DFT results

bare 2×2 adatom–rest-atom reconstructed (111) face of Si, surface Si atom (bonded to 4 Si; 0.1 Å above the adsorbate-free surface's top heavy atom) beside reacted AlMe3 (split into C2H6Al (on Si) and CH3 (on Si)), surface coverage 0.65 nm⁻² / r²SCAN on r²SCAN+rVV10 geometries (remark: the real surface's full reconstruction is left out; other products may be lower) / Bader charge of Si (ground state) 0.18 e / Bader charge of Si (with the core hole, counting its charge) -0.60 e
amorphous oxide of Ga and Zn in the atomic ratio 1:1, Ga atom (bonded to 5 O; 3.97 Å from the defect) at an O vacancy holding two H (charge 0; as two H on metals; the missing O was bonded to 1 Ga and 2 Zn; nearest metals Ga at 1.8 Å, Zn at 2.0 Å, Zn at 2.1 Å, Zn at 2.8 Å and Zn at 3.7 Å) / r2SCAN (remark: not checked against measurements; a learned potential made the glass; with the core hole its sign may differ) / initial-state Ga 1s binding-energy shift (relative to its element's mean in the defect-free film) 0.35 eV / initial-state Ga 1s binding-energy shift (relative to the same atom without the defect) 0.13 eV